triclinic C₁₇H₁₂ClNO in P1̄ was studied in r2SCAN+rVV10, where its elastic constant (C44) equals 3.0 GPa, its elastic constant (C55) equals 5.6 GPa, its elastic constant (C66) equals 6.5 GPa, its elastic constant (C14) equals 0.2 GPa, its elastic constant (C15) equals 1.1 GPa and its elastic constant (C16) equals 6.8 GPa.

tetragonal Br₆Tl₂W in I4/m was studied in r2SCAN+U+rVV10, where its mean spins with what they induce (W) equals 2 μB.

SrCaB5O9Cl·H2O in P1 was studied in DFT (r2SCAN), where its elastic constant (C24) equals -11.0 GPa, its elastic constant (C25) equals 6.9 GPa, its elastic constant (C26) equals -12.9 GPa, its elastic constant (C34) equals -6.0 GPa, its elastic constant (C35) equals 12.0 GPa and its elastic constant (C36) equals 1.9 GPa.

Within DFT (r2SCAN), orthorhombic AuLaY in Amm2 is found to have a nearest neighbours (Y–Au) of 2.81 Å and a nearest neighbours (La–Au) of 3.06 Å.

Ti2Ni21B6 in Fm-3m was studied in DFT (r2SCAN), where its calculated band gap equals 0.00 eV.

Sr2TaMoO6 in P21/c was studied in r2SCAN+U, where its gap slope with pressure equals -17.4 meV/GPa, its calculated gap slope with log volume equals 2.99 eV, its calculated least direct gap slope with log volume equals 2.66 eV, its log moment slope with log volume equals 0.20 and its hydrostatic bulk modulus equals 171 GPa.

Within r2SCAN+rVV10, monoclinic C₃H₄F₃NO in P2₁/c is found to have a hole mass (at 24° from [101]) of 1.6 m_e and a hole mass (at 4° from [10−1]) of 12 m_e.

Within r2SCAN+rVV10, monoclinic Ba₄I₂SnTe in P2/m is found to have a nearest neighbours (Ba–Sn) of 3.36 Å, a nearest neighbours (Ba–Te) of 3.48 Å and a nearest neighbours (Ba–I) of 3.64 Å.

Na2GaCrO4 in P2/m was studied in r2SCAN+U shifted to the HSE06 gap, where its onset of direct absorption at 1 per μm equals 5.13 eV, its calculated onset above band gap equals 0.25 eV, its onset of direct absorption at 10 per μm equals 6.08 eV, its direct absorption at 589 nm equals 0.00 per μm and its efficiency of an ideal solar cell 0.5 μm thick by direct absorption equals 0.0 %.

Within DFT (r2SCAN), cubic CoCuGaMn in F4̄3m is found to have a states at the Fermi level per eV per atom of its element (Mn 3d) of 0.40, a states at the Fermi level per eV per atom of its element (Co 3d) of 0.46, a states at the Fermi level per eV per atom of its element (Cu 3d) of 0.13, a states at the Fermi level per eV per atom of its element (Ga 4s) of 0.051 and a states at the Fermi level per eV per atom of its element (Ga 4p) of 0.26.

Within r2SCAN+U, triclinic CCe₃I₅ in P1̄ is found to have an electron density of states mass of 5.2 m_e, an effective density of conduction states at 300 K of 3e+20 per cm³, a distance to the next conduction band of its spin of 0.02 eV, a hole mass of 2.2 m_e, a hole density of states mass of 2.6 m_e and an effective density of valence states at 300 K of 1.1e+20 per cm³.

Y2Ni4GeAs3 in P-4m2 was studied in DFT (r2SCAN), where its interband ε2 (0.5 eV) equals 59, its interband ε2 (0.75 eV) equals 39, its interband ε2 (1 eV) equals 26, its interband ε2 (1.25 eV) equals 18, its interband ε2 (1.5 eV) equals 16 and its interband ε2 (2 eV) equals 16.

tetragonal Ba₂Ge₄In₃Mg in P4̄m2 was studied in DFT (r2SCAN), where its plasma frequency equals 4.59 eV, its rms Fermi velocity equals 9.15 ×10⁵ m/s, its resistivity times mean free path equals 23.5 ×10⁻¹⁶ Ω m², its lowest plasma frequency equals 1.07 eV, its highest plasma frequency equals 5.57 eV and its resistivity times mean free path along best axis equals 16.3 ×10⁻¹⁶ Ω m².

Within r2SCAN+rVV10, CoSc7I12 in R-3 is found to have an electron mass (in the ab plane) of 6.8 m_e and an electron mass (along c) of 4.3 m_e.

Within DFT (r2SCAN), thiospinel CoNi₂S₄ in Fd3̄m is found to have a net magnetic moment of 0.10 μB/atom.

Within DFT (r2SCAN), orthorhombic Nb₂NiS₄ in Pnnm is found to have an elastic constant (C11) of 223 GPa, an elastic constant (C12) of 48.9 GPa, an elastic constant (C13) of 68.9 GPa, an elastic constant (C22) of 164 GPa, an elastic constant (C23) of 55.6 GPa and an elastic constant (C33) of 230 GPa.